ZnEt2 adsorbed on fluorinated monoclinic HfO2(-111), with 18.3 F per nm², coverage 0.76 per nm², intact / r²SCAN+rVV10 (remark: the surface is metastable, as it has a lower form; a bond of the surface opens) / distortion energy of the surface on adsorption: 0.30 eV / adsorbate distortion energy: 0.06 eV / interaction energy of adsorbate and substrate frozen in their adsorbed geometries: -1.02 eV / change in nonlocal dispersion energy on adsorption: -0.45 eV
(benzene)(1,3-cyclohexadiene)ruthenium adsorbed on Co(0001), with a full layer of H in fcc hollows, coverage 1.19 per nm², intact / r²SCAN+rVV10 / distortion energy of the surface on adsorption: 0.00 eV / adsorbate distortion energy: 0.01 eV / interaction energy of adsorbate and substrate frozen in their adsorbed geometries: -0.63 eV / change in nonlocal dispersion energy on adsorption: -0.56 eV
InCl<sub>3</sub> adsorbed on TiN(111) with a full monolayer of NH at the next N lattice sites, associative (non-dissociative) adsorption at 1.08 nm⁻² / r²SCAN+rVV10 (remark: an idealized termination) / distortion energy of the surface on adsorption: 0.77 eV / adsorbate distortion energy: 1.16 eV / interaction energy of adsorbate and substrate frozen in their adsorbed geometries: -3.82 eV / change in nonlocal dispersion energy on adsorption: -0.52 eV / change in zero-point energy upon adsorption: 0.02 eV / highest adsorbate harmonic frequency: 311 1/cm
SiMe4 adsorbed on hydroxylated monoclinic ZrO2(-111), with 4.5 bridging OH per nm², associative (non-dissociative) adsorption at 0.75 nm⁻² / r²SCAN+rVV10 / distortion energy of the surface on adsorption: 0.01 eV / adsorbate distortion energy: 0.03 eV / interaction energy of adsorbate and substrate frozen in their adsorbed geometries: -0.64 eV / change in nonlocal dispersion energy on adsorption: -0.36 eV
BF3 adsorbed on hydroxylated hexagonal La2O3(0001), with 10.0 OH per nm², coverage 0.83 per nm², intact / r²SCAN+rVV10 (remark: one of several forms of this termination; the surface is metastable, as it has a lower form) / distortion energy of the surface on adsorption: 0.67 eV / adsorbate distortion energy: 2.14 eV / interaction energy of adsorbate and substrate frozen in their adsorbed geometries: -5.28 eV / change in nonlocal dispersion energy on adsorption: -0.21 eV / change in zero-point energy upon adsorption: 0.03 eV / highest adsorbate harmonic frequency: 1163 1/cm
HNiPr<sub>2</sub> adsorbed on hydroxylated α-cristobalite SiO<sub>2</sub>(101) with 4.9 single Si–OH groups per nm², associative (non-dissociative) adsorption at 0.61 nm⁻² / r²SCAN+rVV10 / distortion energy of the surface on adsorption: 0.27 eV / adsorbate distortion energy: 0.03 eV / interaction energy of adsorbate and substrate frozen in their adsorbed geometries: -1.32 eV / change in nonlocal dispersion energy on adsorption: -0.37 eV
AlMe2(OiPr) adsorbed on fluorinated α-Al2O3(0001), with 15.3 bridging F per nm², coverage 0.73 per nm², intact / r²SCAN+rVV10 / distortion energy of the surface on adsorption: 0.02 eV / adsorbate distortion energy: 0.04 eV / interaction energy of adsorbate and substrate frozen in their adsorbed geometries: -0.59 eV / change in nonlocal dispersion energy on adsorption: -0.40 eV
atomic F adsorbed on diamond(111), with one H on each top C atom, coverage of 1.14 × 10¹⁴ cm⁻² / r²SCAN+rVV10 (remark: the gap nearly closes, so it's sensitive to the cell and method; at best metastable, as a reacted form is lower in r2SCAN+rVV10) / distortion energy of the surface on adsorption: 0.04 eV / interaction energy of adsorbate and substrate frozen in their adsorbed geometries: -1.59 eV / change in nonlocal dispersion energy on adsorption: -0.05 eV / change in zero-point energy upon adsorption: 0.01 eV / highest adsorbate harmonic frequency: 177 1/cm
NH3 adsorbed on bare Ti(0001), coverage 0.84 per nm², intact / r²SCAN+rVV10 (remark: the slab's magnetism is unchecked; the slab's magnetism is probably much exaggerated) / distortion energy of the surface on adsorption: 0.17 eV / adsorbate distortion energy: 0.00 eV / interaction energy of adsorbate and substrate frozen in their adsorbed geometries: -1.17 eV / change in nonlocal dispersion energy on adsorption: -0.13 eV / change in zero-point energy upon adsorption: 0.08 eV / highest adsorbate harmonic frequency: 3539 1/cm
AlEt3 adsorbed on bare Ir(111), associative (non-dissociative) adsorption at 0.98 nm⁻² / r²SCAN+rVV10 (remark: partly dissociated, with a bond stretched by over 18%) / distortion energy of the surface on adsorption: 0.59 eV / adsorbate distortion energy: 3.85 eV / interaction energy of adsorbate and substrate frozen in their adsorbed geometries: -7.82 eV / change in nonlocal dispersion energy on adsorption: -0.93 eV
CO on bare beta-Mo<sub>2</sub>N(001), associative (non-dissociative) adsorption at 0.69 nm⁻² / r²SCAN+rVV10 (remark: the surface is metastable, as it has a lower form) / distortion energy of the surface on adsorption: 0.36 eV / adsorbate distortion energy: 0.94 eV / interaction energy of adsorbate and substrate frozen in their adsorbed geometries: -3.33 eV / change in nonlocal dispersion energy on adsorption: -0.20 eV / change in zero-point energy upon adsorption: 0.04 eV / highest adsorbate harmonic frequency: 1330 1/cm
SiH4 adsorbed on Ge(100)-(2×1), with one SH and one H on each dimer, and every SH on the same side of the row, coverage 0.78 per nm², intact / r²SCAN+rVV10 / distortion energy of the surface on adsorption: 0.01 eV / adsorbate distortion energy: 0.00 eV / interaction energy of adsorbate and substrate frozen in their adsorbed geometries: -0.21 eV / change in nonlocal dispersion energy on adsorption: -0.15 eV / change in zero-point energy upon adsorption: 0.04 eV / highest adsorbate harmonic frequency: 2238 1/cm
CH<sub>3</sub>F on a β-Si<sub>3</sub>N<sub>4</sub>(0001) substrate with NH<sub>2</sub> and NH areal densities of 6.0 and 6.0 nm⁻², respectively, associative (non-dissociative) adsorption at 0.67 nm⁻² / r²SCAN+rVV10 / distortion energy of the surface on adsorption: 0.01 eV / adsorbate distortion energy: 0.00 eV / interaction energy of adsorbate and substrate frozen in their adsorbed geometries: -0.30 eV / change in nonlocal dispersion energy on adsorption: -0.13 eV / change in zero-point energy upon adsorption: 0.03 eV / highest adsorbate harmonic frequency: 3142 1/cm
SF<sub>6</sub> adsorption on clean Ia-3 In<sub>2</sub>O<sub>3</sub>(111), associative (non-dissociative) adsorption at 0.56 nm⁻² / r²SCAN+rVV10 / distortion energy of the surface on adsorption: 0.00 eV / adsorbate distortion energy: 0.02 eV / interaction energy of adsorbate and substrate frozen in their adsorbed geometries: -0.46 eV / change in nonlocal dispersion energy on adsorption: -0.27 eV
N<sub>2</sub>H<sub>4</sub>/Si(100)-(2×1)-F (one F bonded to each dimer atom), associative (non-dissociative) adsorption at 0.85 nm⁻² / r²SCAN+rVV10 / distortion energy of the surface on adsorption: 0.68 eV / adsorbate distortion energy: 0.02 eV / interaction energy of adsorbate and substrate frozen in their adsorbed geometries: -1.52 eV / change in nonlocal dispersion energy on adsorption: -0.26 eV / change in zero-point energy upon adsorption: 0.11 eV / highest adsorbate harmonic frequency: 3545 1/cm
AlMe2Cl adsorbed on a free monolayer of MoS2, coverage 0.72 per nm², intact / r²SCAN+rVV10 / distortion energy of the surface on adsorption: 0.01 eV / adsorbate distortion energy: 0.15 eV / interaction energy of adsorbate and substrate frozen in their adsorbed geometries: -0.73 eV / change in nonlocal dispersion energy on adsorption: -0.35 eV
adsorbed SiH<sub>4</sub> on fluorinated bixbyite-phase Y<sub>2</sub>O<sub>3</sub>(111) with a bridging F density of 3.1 nm⁻², associative (non-dissociative) adsorption at 0.52 nm⁻² / r²SCAN+rVV10 / distortion energy of the surface on adsorption: 0.30 eV / adsorbate distortion energy: 0.97 eV / interaction energy of adsorbate and substrate frozen in their adsorbed geometries: -1.94 eV / change in nonlocal dispersion energy on adsorption: -0.20 eV / change in zero-point energy upon adsorption: 0.08 eV / highest adsorbate harmonic frequency: 2036 1/cm
Mo(NtBu)2(NMe2)2 adsorbed on 4H-SiC(0001), with one OH on each top Si atom, associative (non-dissociative) adsorption at 0.56 nm⁻² / r²SCAN+rVV10 (remark: an idealized termination) / distortion energy of the surface on adsorption: 0.24 eV / adsorbate distortion energy: 0.29 eV / interaction energy of adsorbate and substrate frozen in their adsorbed geometries: -1.41 eV / change in nonlocal dispersion energy on adsorption: -0.77 eV
Hf(OtBu)4 adsorbed on Ru(0001), with a full layer of H in fcc hollows, associative (non-dissociative) adsorption at 0.63 nm⁻² / r²SCAN+rVV10 / distortion energy of the surface on adsorption: 0.00 eV / adsorbate distortion energy: 0.01 eV / interaction energy of adsorbate and substrate frozen in their adsorbed geometries: -1.04 eV / change in nonlocal dispersion energy on adsorption: -0.90 eV
SiH3(NMe2) adsorbed on hydroxylated wurtzite ZnO(10-10), with 3.0 terminal OH, 3.0 bridging OH and 3.0 H2O per nm², associative (non-dissociative) adsorption at 0.75 nm⁻² / r²SCAN+rVV10 (remark: at best metastable, as a reacted form is lower in r2SCAN+rVV10) / distortion energy of the surface on adsorption: 0.04 eV / adsorbate distortion energy: 0.02 eV / interaction energy of adsorbate and substrate frozen in their adsorbed geometries: -0.65 eV / change in nonlocal dispersion energy on adsorption: -0.30 eV
SF6 adsorbed on bare AlN(10-10), coverage 1.08 per nm², intact / r²SCAN+rVV10 (remark: at best metastable, as a reacted form is lower in r2SCAN+rVV10) / distortion energy of the surface on adsorption: 0.02 eV / adsorbate distortion energy: 0.09 eV / interaction energy of adsorbate and substrate frozen in their adsorbed geometries: -0.53 eV / change in nonlocal dispersion energy on adsorption: -0.25 eV
F2 adsorbed on hydroxylated rutile SnO2(110), with 4.7 terminal OH and 4.7 bridging OH per nm², coverage 0.78 per nm², intact / r²SCAN+rVV10 (remark: at best metastable, as a reacted form is lower in r2SCAN+rVV10) / distortion energy of the surface on adsorption: 0.06 eV / adsorbate distortion energy: 0.15 eV / interaction energy of adsorbate and substrate frozen in their adsorbed geometries: -0.52 eV / change in nonlocal dispersion energy on adsorption: -0.10 eV / change in zero-point energy upon adsorption: 0.02 eV / highest adsorbate harmonic frequency: 671 1/cm
AlMe2(OiPr) adsorbed on bare W(110), associative (non-dissociative) adsorption at 0.88 nm⁻² / r²SCAN+rVV10 (remark: at best metastable, as a reacted form is lower in r2SCAN+rVV10) / distortion energy of the surface on adsorption: 0.26 eV / adsorbate distortion energy: 1.38 eV / interaction energy of adsorbate and substrate frozen in their adsorbed geometries: -4.62 eV / change in nonlocal dispersion energy on adsorption: -0.73 eV
tetramethylethylenediamine adsorbed on bare Cu(111), associative (non-dissociative) adsorption at 0.67 nm⁻² / r²SCAN+rVV10 / distortion energy of the surface on adsorption: 0.23 eV / adsorbate distortion energy: 0.27 eV / interaction energy of adsorbate and substrate frozen in their adsorbed geometries: -2.10 eV / change in nonlocal dispersion energy on adsorption: -0.77 eV